{"formula": "Ge1 Li2 O1 S3 Yb1", "sg": "Cm", "xc": "DFT (r2SCAN)", "theoretical minimum direct band gap with spin-orbit coupling [eV]": 0.21}
{"formula": "Co2 Hg1 S4", "sg": "Fd3̄m", "xc": "DFT (r2SCAN)", "theoretical minimum direct band gap with spin-orbit coupling [eV]": 0.91}
{"formula": "C8H20AuF6N4P", "sg": "C2/m", "xc": "r2SCAN+rVV10", "theoretical minimum direct band gap with spin-orbit coupling [eV]": 3.74}
{"formula": "Bi3 La1 Se6", "sg": "P2₁/m", "xc": "r2SCAN+rVV10", "theoretical minimum direct band gap with spin-orbit coupling [eV]": 0.76}
{"formula": "Ga2TeSe2", "sg": "Cc", "xc": "r2SCAN+rVV10", "theoretical minimum direct band gap with spin-orbit coupling [eV]": 1.55}
{"formula": "O9 W2 Y2", "sg": "P1̄", "xc": "DFT (r2SCAN)", "theoretical minimum direct band gap with spin-orbit coupling [eV]": 3.42}
{"formula": "Ba1 Li3 N3 Re1", "sg": "R3̄", "xc": "DFT (r2SCAN)", "theoretical minimum direct band gap with spin-orbit coupling [eV]": 1.05}
{"formula": "Ra6 S5 Te1", "sg": "C2/m", "xc": "r2SCAN+rVV10", "theoretical minimum direct band gap with spin-orbit coupling [eV]": 2.29}